Computed values

| formula | system | theory | remark | result |
|---|---|---|---|---|
| a-In–Ga–Zn–O with cation ratio In:Ga:Zn = 5:1:6 | O atom (neighbours Zn at 1.95 Å (which has 4 O), Zn at 1.98 Å (4 O), Zn at 1.99 Å (3 O), Zn at 2.00 Å (4 O); 2.34 Å from the defect) at an O vacancy (charge 0; the missing O was bonded to 1 In and 3 Zn; nearest metals In at 1.5 Å, Zn at 1.8 Å, Zn at 1.9 Å, Zn at 2.6 Å and Zn at 3.0 Å), spectrum broadened by 1 eV, photon energies calibrated using the experimental ZnO peak | r2SCAN with a full core hole | not checked against measurements; a learned potential made the glass | peak cross-section of the O K-edge absorption (1st of 2 peaks) 1.20 Mb; peak cross-section of the O K-edge absorption (2nd of 2 peaks) 0.43 Mb |
| a-In–Ga–Zn–O with cation ratio In:Ga:Zn = 1:2:1 | O atom (neighbours Ga at 1.90 Å (which has 4 O), Zn at 1.90 Å (4 O), In at 2.10 Å (6 O), In at 2.47 Å (6 O)), melt-quench model no. 3, without defects, 1 eV smearing, energy calibration from the experimental ZnO peak position | r2SCAN with a full core hole | not checked against measurements; a learned potential made the glass | peak cross-section of the O K-edge absorption (1st of 2 peaks) 1.16 Mb; peak cross-section of the O K-edge absorption (2nd of 2 peaks) 0.99 Mb |
| a-Ga2O3 | O atom (of a hydroxyl; neighbours Ga at 1.84 Å (which has 4 O), Ga at 1.87 Å (5 O); H at 1.006 Å; 1.01 Å from the defect) at interstitial H (charge +1; as a hydroxyl; nearest metals Ga at 2.3 Å, Ga at 2.4 Å, Ga at 2.4 Å, Ga at 2.8 Å and Ga at 3.0 Å), spectrum broadened by 1 eV, photon energies calibrated using the experimental ZnO peak | r2SCAN with half a core hole | not checked against measurements; a learned potential made the glass | peak cross-section of the O K-edge absorption (1st of 2 peaks) 0.89 Mb; peak cross-section of the O K-edge absorption (2nd of 2 peaks) 1.31 Mb |
| a-In–Ga–Zn–O with cation ratio In:Ga:Zn = 5:1:3 | O atom (neighbours Zn at 1.88 Å (which has 4 O), Ga at 1.90 Å (4 O), Zn at 1.96 Å (4 O), Zn at 2.04 Å (4 O)), melt-quench model no. 2, without defects, 1 eV smearing, energy calibration from the experimental ZnO peak position | r2SCAN with half a core hole | not checked against measurements; a learned potential made the glass | peak cross-section of the O K-edge absorption (1st of 2 peaks) 1.31 Mb; peak cross-section of the O K-edge absorption (2nd of 2 peaks) 0.48 Mb |
| a-In–Ga–Zn–O with cation ratio In:Ga:Zn = 3:1:1 | O atom (neighbours Ga at 1.82 Å (which has 5 O), Zn at 1.93 Å (4 O), In at 2.11 Å (5 O); 2.78 Å from the defect) at an O vacancy (charge +2; the missing O was bonded to 2 In and 1 Zn; nearest metals In at 2.6 Å, In at 2.6 Å, Zn at 2.9 Å, Ga at 3.1 Å and In at 3.5 Å), spectrum broadened by 1 eV, photon energies calibrated using the experimental ZnO peak | r2SCAN with a full core hole | not checked against measurements; a learned potential made the glass; includes a lasting rearrangement of the glass | peak cross-section of the O K-edge absorption (1st of 3 peaks) 0.80 Mb; peak cross-section of the O K-edge absorption (2nd of 3 peaks) 0.96 Mb; peak cross-section of the O K-edge absorption (3rd of 3 peaks) 0.52 Mb |
| a-In2O3 | O atom (of a hydroxyl; neighbours In at 2.17 Å (which has 6 O), In at 2.35 Å (6 O); H at 0.995 Å; 0.99 Å from the defect) at interstitial H (charge +1; as a hydroxyl; nearest metals In at 2.4 Å, In at 2.4 Å, In at 2.8 Å, In at 2.9 Å and In at 3.3 Å), spectrum broadened by 1 eV, photon energies calibrated using the experimental ZnO peak | LAK with a full core hole on r2SCAN geometries | not checked against measurements; a learned potential made the glass | peak cross-section of the O K-edge absorption (1st of 4 peaks) 0.83 Mb; peak cross-section of the O K-edge absorption (2nd of 4 peaks) 1.06 Mb; peak cross-section of the O K-edge absorption (3rd of 4 peaks) 1.07 Mb; peak cross-section of the O K-edge absorption (4th of 4 peaks) 0.40 Mb |
| amorphous InGaZnO4 with a low mass density of 4.75 g cm⁻³ | O atom (of a hydroxyl; neighbours Zn at 2.21 Å (which has 4 O), In at 2.26 Å (6 O), In at 2.43 Å (6 O); H at 0.973 Å; 0.97 Å from the defect) at interstitial H (charge +1; as a hydroxyl; nearest metals Zn at 2.6 Å, In at 2.6 Å, In at 2.7 Å, Ga at 3.3 Å and Ga at 3.6 Å), spectrum broadened by 1 eV, photon energies calibrated using the experimental ZnO peak | LAK with a full core hole on r2SCAN geometries | not checked against measurements; a learned potential made the glass; includes a lasting rearrangement of the glass | peak cross-section of the O K-edge absorption (1st of 2 peaks) 1.65 Mb; peak cross-section of the O K-edge absorption (2nd of 2 peaks) 0.83 Mb |
| a-In–Ga–Zn–O with cation ratio In:Ga:Zn = 3:1:2 | O atom (neighbours In at 2.06 Å (which has 4 O), In at 2.07 Å (5 O), In at 2.17 Å (5 O); 2.08 Å from the defect) at an O vacancy (charge +2; the missing O was bonded to 2 In and 1 Ga; nearest metals In at 2.3 Å, In at 2.4 Å, Ga at 2.6 Å, Zn at 3.4 Å and Ga at 3.5 Å), spectrum broadened by 1 eV, photon energies calibrated using the experimental ZnO peak | r2SCAN with a full core hole | not checked against measurements; a learned potential made the glass | peak cross-section of the O K-edge absorption (1st of 3 peaks) 0.87 Mb; peak cross-section of the O K-edge absorption (2nd of 3 peaks) 0.69 Mb; peak cross-section of the O K-edge absorption (3rd of 3 peaks) 0.52 Mb |
| amorphous In-Ga-Zn oxide (In:Ga:Zn = 1:1:2) | O atom (of a hydroxyl; neighbours Zn at 2.01 Å (which has 4 O), Zn at 2.08 Å (5 O), In at 2.36 Å (6 O); H at 0.970 Å; 0.97 Å from the defect) at interstitial H (charge +1; as a hydroxyl; nearest metals Zn at 2.4 Å, Zn at 2.6 Å, Zn at 2.9 Å, In at 2.9 Å and In at 3.4 Å), 1 eV broadening, energy scale calibrated to ZnO's measured peak | r2SCAN with a full core hole | not checked against measurements; a learned potential made the glass | peak cross-section of the O K-edge absorption (1st of 3 peaks) 1.16 Mb; peak cross-section of the O K-edge absorption (2nd of 3 peaks) 0.51 Mb; peak cross-section of the O K-edge absorption (3rd of 3 peaks) 0.48 Mb |
| amorphous indium gallium oxide with an atomic In:Ga ratio of 3:1 | O atom (neighbours Ga at 1.91 Å (which has 5 O), In at 2.09 Å (5 O), In at 2.35 Å (6 O), In at 2.40 Å (6 O); 2.88 Å from the defect) at an O vacancy (charge +2; the missing O was bonded to 2 In and 1 Ga; nearest metals In at 2.1 Å, Ga at 2.4 Å, In at 2.8 Å, In at 3.1 Å and In at 3.5 Å), spectrum broadened by 1 eV, photon energies calibrated using the experimental ZnO peak | r2SCAN with a full core hole | not checked against measurements; a learned potential made the glass; includes a lasting rearrangement of the glass | peak cross-section of the O K-edge absorption (1st of 5 peaks) 0.91 Mb; peak cross-section of the O K-edge absorption (2nd of 5 peaks) 0.93 Mb; peak cross-section of the O K-edge absorption (3rd of 5 peaks) 0.67 Mb; peak cross-section of the O K-edge absorption (4th of 5 peaks) 0.54 Mb; peak cross-section of the O K-edge absorption (5th of 5 peaks) 0.35 Mb |
| amorphous In-Ga-Zn oxide (In:Ga:Zn = 2:1:2) | O atom (neighbours In at 2.07 Å (which has 5 O), Zn at 2.08 Å (4 O), In at 2.11 Å (6 O), In at 2.18 Å (6 O)), defect-free, quenched sample 4, 1 eV broadening, energy scale calibrated to ZnO's measured peak | r2SCAN with half a core hole | not checked against measurements; a learned potential made the glass | peak cross-section of the O K-edge absorption (1st of 2 peaks) 1.01 Mb; peak cross-section of the O K-edge absorption (2nd of 2 peaks) 1.14 Mb |
| amorphous indium zinc oxide with an atomic In:Zn ratio of 1:1 | O atom (neighbours Zn at 1.94 Å (which has 4 O), Zn at 2.06 Å (4 O), Zn at 2.16 Å (5 O), Zn at 2.19 Å (5 O), In at 2.36 Å (6 O)), melt-quench model no. 3, without defects, 1 eV smearing, energy calibration from the experimental ZnO peak position | r2SCAN with half a core hole | not checked against measurements; a learned potential made the glass | peak cross-section of the O K-edge absorption (1st of 3 peaks) 1.12 Mb; peak cross-section of the O K-edge absorption (2nd of 3 peaks) 0.90 Mb; peak cross-section of the O K-edge absorption (3rd of 3 peaks) 0.48 Mb |
| amorphous indium gallium oxide with an atomic In:Ga ratio of 1:1 | O atom (neighbours Ga at 1.84 Å (which has 4 O), In at 2.15 Å (5 O), In at 2.18 Å (6 O)), melt-quench model no. 3, without defects, 1 eV smearing, energy calibration from the experimental ZnO peak position | r2SCAN with a full core hole | not checked against measurements; a learned potential made the glass | peak cross-section of the O K-edge absorption (1st of 3 peaks) 0.96 Mb; peak cross-section of the O K-edge absorption (2nd of 3 peaks) 0.77 Mb; peak cross-section of the O K-edge absorption (3rd of 3 peaks) 0.78 Mb |
| a-In–Ga–Zn–O with cation ratio In:Ga:Zn = 4:1:1 | O atom (of a hydroxyl; neighbours Zn at 2.02 Å (which has 4 O), In at 2.25 Å (5 O), In at 2.40 Å (5 O); H at 0.992 Å; 0.99 Å from the defect) at interstitial H (charge +1; as a hydroxyl; nearest metals Zn at 2.5 Å, In at 2.6 Å, Ga at 2.6 Å, In at 2.7 Å and In at 3.0 Å), spectrum broadened by 1 eV, photon energies calibrated using the experimental ZnO peak | r2SCAN with a full core hole | not checked against measurements; a learned potential made the glass | peak cross-section of the O K-edge absorption (1st of 2 peaks) 1.01 Mb; peak cross-section of the O K-edge absorption (2nd of 2 peaks) 1.37 Mb |
| amorphous In-Zn oxide (In:Zn = 1:3) | O atom (neighbours Zn at 1.88 Å (which has 4 O), Zn at 2.07 Å (5 O), Zn at 2.14 Å (4 O), In at 2.22 Å (5 O)), defect-free, quenched sample 1, 1 eV broadening, energy scale calibrated to ZnO's measured peak | r2SCAN with half a core hole | not checked against measurements; a learned potential made the glass | peak cross-section of the O K-edge absorption (1st of 4 peaks) 0.90 Mb; peak cross-section of the O K-edge absorption (2nd of 4 peaks) 0.76 Mb; peak cross-section of the O K-edge absorption (3rd of 4 peaks) 0.79 Mb; peak cross-section of the O K-edge absorption (4th of 4 peaks) 0.78 Mb |
| a-In–Ga–Zn–O with cation ratio In:Ga:Zn = 10:1:1 | O atom (neighbours Zn at 1.94 Å (which has 4 O), Ga at 1.99 Å (5 O), In at 2.19 Å (6 O), In at 2.37 Å (6 O); 1.52 Å from the defect) at an O vacancy (charge +2; the missing O was bonded to 3 In and 1 Zn; nearest metals Zn at 2.1 Å, In at 2.2 Å, In at 2.3 Å, In at 2.3 Å and Ga at 3.4 Å), spectrum broadened by 1 eV, photon energies calibrated using the experimental ZnO peak | r2SCAN with a full core hole | not checked against measurements; a learned potential made the glass | peak cross-section of the O K-edge absorption (1st of 2 peaks) 1.47 Mb; peak cross-section of the O K-edge absorption (2nd of 2 peaks) 0.65 Mb |
| a-In–Ga–Zn–O with cation ratio In:Ga:Zn = 1:3:2 | O atom (neighbours Ga at 1.89 Å (which has 4 O), Ga at 2.08 Å (5 O), Zn at 2.09 Å (4 O), Zn at 2.12 Å (5 O)), melt-quench model no. 3, without defects, 1 eV smearing, energy calibration from the experimental ZnO peak position | r2SCAN with half a core hole | not checked against measurements; a learned potential made the glass | peak cross-section of the O K-edge absorption (1st of 2 peaks) 1.23 Mb; peak cross-section of the O K-edge absorption (2nd of 2 peaks) 0.88 Mb |
| amorphous In-Ga-Zn oxide (In:Ga:Zn = 2:1:1) | O atom (neighbours Ga at 1.82 Å (which has 4 O), Zn at 1.88 Å (4 O), Zn at 2.01 Å (4 O), Ga at 2.22 Å (5 O); 3.53 Å from the defect) at an O vacancy (charge +2; the missing O was bonded to 2 In and 2 Zn; nearest metals Zn at 1.8 Å, Zn at 2.1 Å, In at 2.3 Å, In at 2.7 Å and Ga at 3.3 Å), 1 eV broadening, energy scale calibrated to ZnO's measured peak | LAK with a full core hole on r2SCAN geometries | not checked against measurements; a learned potential made the glass; includes a lasting rearrangement of the glass | peak cross-section of the O K-edge absorption (1st of 2 peaks) 0.98 Mb; peak cross-section of the O K-edge absorption (2nd of 2 peaks) 0.40 Mb |
| amorphous In-Ga-Zn oxide (In:Ga:Zn = 1:3:6) | O atom (of a hydroxyl; neighbours Zn at 2.08 Å (which has 5 O), Zn at 2.15 Å (5 O), In at 2.32 Å (6 O); H at 0.966 Å; 0.97 Å from the defect) at interstitial H (charge +1; as a hydroxyl; nearest metals Zn at 2.5 Å, Zn at 2.5 Å, Zn at 2.5 Å, In at 2.6 Å and Zn at 3.1 Å), 1 eV broadening, energy scale calibrated to ZnO's measured peak | r2SCAN with half a core hole | not checked against measurements; a learned potential made the glass | peak cross-section of the O K-edge absorption (1st of 3 peaks) 1.30 Mb; peak cross-section of the O K-edge absorption (2nd of 3 peaks) 0.75 Mb; peak cross-section of the O K-edge absorption (3rd of 3 peaks) 0.95 Mb |
| a-In–Ga–Zn–O with cation ratio In:Ga:Zn = 4:2:3 | O atom (neighbours Ga at 1.89 Å (which has 5 O), Zn at 2.08 Å (5 O), In at 2.10 Å (6 O), In at 2.26 Å (6 O)), melt-quench model no. 4, without defects, 1 eV smearing, energy calibration from the experimental ZnO peak position | LAK with a full core hole on r2SCAN geometries | not checked against measurements; a learned potential made the glass | peak cross-section of the O K-edge absorption (1st of 5 peaks) 1.14 Mb; peak cross-section of the O K-edge absorption (2nd of 5 peaks) 0.58 Mb; peak cross-section of the O K-edge absorption (3rd of 5 peaks) 0.68 Mb; peak cross-section of the O K-edge absorption (4th of 5 peaks) 0.64 Mb; peak cross-section of the O K-edge absorption (5th of 5 peaks) 0.41 Mb |